DFT results

orthorhombic Mn2B (Fddd), j: 1.15, double counting: fixed, bands: r2scan, kelvin: 600
functional: r2SCAN+DMFT at 600 K with J = 1.15 eV and a fixed double counting
magnetic-ion contribution to the states at the poorer edge of the DMFT gap (0 if there is no gap or a wide band sets it): 0.00 %

orthorhombic Cu3NiO4 (Pmma)
functional: r2SCAN+U
calculated smallest valence-to-conduction band separation at the same k-point: 1.21 eV

trigonal BTe (P-3m1)
functional: r2SCAN+rVV10
calculated smallest valence-to-conduction band separation at the same k-point: 2.77 eV

tetragonal LiBe4H4(BH4)5 (P-4)
functional: DFT-r2SCAN
formation energy: -0.14 eV atom⁻¹

monoclinic Cs2BiCu3F11 (Cm)
functional: r2SCAN+U
net magnetic moment μ: 0.00 Bohr magnetons per atom

orthorhombic iron(IV) fluoride (P21212)
functional: DFT-r2SCAN
formation energy: -2.19 eV atom⁻¹

orthorhombic La2Ge2VN5 (P212121)
functional: DFT-r2SCAN
crystallographic density D_x: 5.86 g/cc
energy relative to competing phases: 45 meV atom⁻¹
E_coh per atom: 5.46 eV atom⁻¹

TaV2In (Pm-3m)
functional: DFT-r2SCAN
largest local moment: 2.07 μB
net magnetization: 0.00 T
lowest energy among non-FM spin configurations, referenced to FM: -325 meV per magnetic atom

triclinic FeNb5O14 (P-1)
functional: DFT-r2SCAN
largest local moment: 3.42 μB
net magnetization: 0.00 T
lowest energy among non-FM spin configurations, referenced to FM: -459 meV per magnetic atom

triclinic NiZr2O5 (P-1)
functional: r2SCAN+U
largest local moment: 1.66 μB
net magnetization: 0.00 T
lowest energy among non-FM spin configurations, referenced to FM: -62 meV per magnetic atom

(0001)-oriented trigonal Ni12Be5AlSi6 surface (P3), treated as non-magnetic
functional: DFT-r2SCAN
E_surf: 2.12 J/m^2

SnS3 (P-1)
functional: r2SCAN+rVV10
crystallographic density D_x: 3.58 g/cc
energy relative to competing phases: 12 meV atom⁻¹
E_coh per atom: 3.55 eV atom⁻¹

triclinic HfTiSbSe6 (P-1)
functional: r2SCAN+rVV10
atomic volume: 25.6 Å^3/atom

trigonal CoSnWO6 (P-31c)
functional: r2SCAN+U+rVV10
net magnetic moment μ: 0.00 Bohr magnetons per atom

orthorhombic FeBeSi (Fdd2)
functional: DFT-r2SCAN
net magnetic moment μ: 0.00 Bohr magnetons per atom

tetragonal thorium oxide telluride (P4/nmm)
functional: r2SCAN+rVV10
crystallographic density D_x: 9.58 g/cc
energy relative to competing phases: -97 meV atom⁻¹
E_coh per atom: 6.84 eV atom⁻¹
experiment: density 9.72 g/cm³ (PbFCl type, X-ray density, X-ray diffraction)

triclinic antimony thiophosphate (P-1)
functional: r2SCAN+rVV10
calculated electronic band gap: 1.63 eV

orthorhombic HfZr2Ta2Al2Si (Cmcm)
functional: the RPA on the bulk modulus (on r2SCAN's orbitals)
bulk modulus in the random-phase approximation: 149 GPa

tetragonal Ca2CuNiN2 (P42/mnm), double counting: fixed, bands: pbesol, kelvin: 600
functional: PBEsol+DMFT at 600 K with a fixed double counting
magnetic-ion contribution to the states at the poorer edge of the DMFT gap (0 if there is no gap or a wide band sets it): 50 %

monoclinic SrZrSi (P21/m)
functional: DFT-r2SCAN
atomic volume: 28.8 Å^3/atom

MnFePt2 (P4/mmm)
functional: DFT-r2SCAN
μ_0M (r2SCAN): 0.00 T

(110)-oriented tetragonal La3Mn2N6 surface (I4/mmm)
functional: DFT-r2SCAN
ionisation energy: 3.75 eV

tetragonal NiCuSi2 (P-4m2)
functional: DFT-r2SCAN
net magnetic moment μ: 0.00 Bohr magnetons per atom

monoclinic SrCaLu2O5 (P21/m)
functional: DFT-r2SCAN
net magnetic moment μ: 0.00 Bohr magnetons per atom

tetragonal FeCoAl2 (P4/mmm)
functional: DFT-PBEsol
largest local moment: 0.56 μB
net magnetization: 0.13 T
absolute DOS spin polarization at E_F: 64 %
lowest energy among non-FM spin configurations, referenced to FM: 7 meV per magnetic atom

SrCdHf2O6 (Pmn21)
functional: derived from the RPA on the volume (on r2SCAN's orbitals)
theoretical density from the RPA equilibrium volume: 8.38 g/cc

monoclinic TiAsO3 (C2)
functional: r2SCAN+U+rVV10
formation energy: -2.36 eV atom⁻¹

orthorhombic barium vanadium trisulfide (Cmcm)
functional: r2SCAN+rVV10
remark: the magnetic order is undecided
largest local moment: 0.97 μB
net magnetization: 0.00 T
lowest energy among non-FM spin configurations, referenced to FM: 0.0 meV per magnetic atom

β-Fe2O(PO4)
functional: DFT-HSE06
crystallographic density D_x: 4.13 g/cc
experiment: Fe2O(PO4) (α, Pnma): density 4.039 g/cm³ (single crystal)

monoclinic LaBiSbO6 (C2/c)
functional: r2SCAN+rVV10
crystallographic density D_x: 7.77 g/cc
energy relative to competing phases: 40 meV atom⁻¹
E_coh per atom: 5.08 eV atom⁻¹

triclinic NiCoIr2O6 (P-1)
functional: r2SCAN+U
calculated electronic band gap: 0.45 eV

triclinic Bi2PdHfO6 (P1)
functional: r2SCAN+rVV10
formation energy: -1.80 eV atom⁻¹